At the hybrid DFT (HSE06) level, Ga-site Sb in ordered Ga$_{0.125}$Al$_{0.875}$N (Cm, monoclinic) (an ordered alloy) shows a minimum Sb–N interatomic distance in charge state -2 of 2.14 Å and a Sb off-site displacement, q = -2 of 0.41 Å. According to DD-RSH-CAM, B-site Sb in Al$_7$BN$_8$ (Cm, monoclinic) (an ordered alloy) (remark: this charge state isn't settled) has a minimum Sb–N interatomic distance in charge state +2 of 1.97 Å, a Sb off-site displacement, q = +2 of 0.08 Å, a minimum Sb–N interatomic distance in charge state 0 of 2.06 Å, a Sb off-site displacement, q = 0 of 0.11 Å, a minimum Sb–N interatomic distance in charge state -2 of 2.11 Å and a Sb off-site displacement, q = -2 of 0.24 Å. At the DD-RSH-CAM level, Al-site Sb in ordered In$_{0.125}$Al$_{0.875}$N (Cm, monoclinic) (an ordered alloy, on the 2a site with 4 N neighbours at a mean 1.91 Å) shows a minimum Sb–N interatomic distance in charge state +2 of 1.97 Å, a Sb off-site displacement, q = +2 of 0.01 Å, a minimum Sb–N interatomic distance in charge state +1 of 2.03 Å, a Sb off-site displacement, q = +1 of 0.13 Å, a minimum Sb–N interatomic distance in charge state 0 of 2.06 Å and a Sb off-site displacement, q = 0 of 0.13 Å. According to hybrid DFT (HSE06), In-site Sb in wurtzite InN has a minimum Sb–N interatomic distance in charge state +2 of 2.02 Å and a Sb off-site displacement, q = +2 of 0.01 Å.